1. a free-standing (010) film of 6 cation layers cut from monoclinic (P21/c) Hf0.5Zr0.5O2, Hf and Zr in alternate planes, with 1 NH3 taken up on each face per 27 Å² cell: one-shot HSE06 on r2SCAN+rVV10 orbitals and geometries (remark: not checked against measurements; sensitive to the arrangement of H; the k-mesh can miss a band edge) ionization energy (IE) on the side with the higher vacuum energy 6.97 eV, depth of the valence band maximum below the lower of the two surface vacuum levels 6.93 eV, electron affinity (E_vac − EC), higher-E_vac face 1.78 eV, electron affinity (EA) on the lower-vacuum-level side 1.74 eV, calculated E_gap (counting any surface states) 5.18 eV
2. c-ZrO₂ (111) slab in vacuum (Fm-3m, 5 cation layers), surface loading of 2 H₂O for every 45 Å² of each face: one-shot HSE06 on r2SCAN+rVV10 orbitals and geometries (remark: not checked against measurements; the film left that phase as it relaxed, and what it became depends on the search; sensitive to the arrangement of H; the k-mesh can miss a band edge) ionization energy (IE) on the side with the higher vacuum energy 7.58 eV, depth of the valence band maximum below the lower of the two surface vacuum levels 7.32 eV, electron affinity (E_vac − EC), higher-E_vac face 1.74 eV, electron affinity (EA) on the lower-vacuum-level side 1.48 eV, calculated E_gap (counting any surface states) 5.84 eV
3. a free-standing (011) film of 5 cation layers cut from non-polar orthorhombic (Pbcn) HfO2, indexed on a 4.9 × 5.7 × 5.2 Å cell, bare: one-shot HSE06 on r2SCAN+rVV10 orbitals and geometries (remark: this method missed its lab check; it may have no barrier to the lower form; only metastable; the k-mesh can miss a band edge) E_vac − E_VBM(bulk) averaged over both surfaces 7.62 eV
4. 6-cation-layer unsupported (001) slab of anatase TiO₂ (space group I41/amd), before adsorption: r2SCAN+rVV10 (remark: the same calculation in HSE06 missed its lab check; the k-mesh can miss a band edge) E_vac − E_VBM(bulk) averaged over both surfaces 7.22 eV